r2SCAN+rVV10 gives the reaction O-H* + Ti(OiPr)4 → O-Ti(OiPr)3* + iPrOH (first ligand exchange) on hydroxylated monoclinic ZrO2(-111), with 4.5 bridging OH per nm² (1.33 nm² cell) (remark: includes a rearrangement of the surface) a zero-point energy correction to the adsorption energy before reaction of -0.01 eV.